DFT results

PET-MAD-S 1.6 (machine-learned potential) run on monoclinic In2ScAlN4 (Cm, #8) finished: shear modulus (Hill average) = 63.19 GPa, Young's modulus (Hill average) = 166.7 GPa, Poisson's ratio (Hill average) = 0.319, longitudinal speed of sound in a polycrystal = 6.666 km/s, transverse speed of sound in a polycrystal = 3.439 km/s, elastic Debye temperature = 476.9 K
SevenNet-0 (machine-learned potential) run on orthorhombic CoRh2Ni3Al6 (Pmm2, #25) finished: shear modulus (Hill average) = 34.32 GPa, Young's modulus (Hill average) = 96.09 GPa